compound & space group & system & functional & remark & formation energy with Fermi level at valence band top (charge 0) [eV] & formation energy with Fermi level at valence band top (charge -1) [eV] \\
\hline
ordered ZnSe0.25S0.75 & P-43m, no. 215 & Ba incorporated on the Zn sublattice, chemically ordered alloy, growth conditions giving the lowest formation energy, Δμ(Ba) = -4.69 eV, Δμ(Zn) = -1.62 eV with respect to elemental Ba and Zn & r2SCAN with HSE06 band edges & not converged with the cell's size; not checked against measurements & 2.42 & 6.42 \\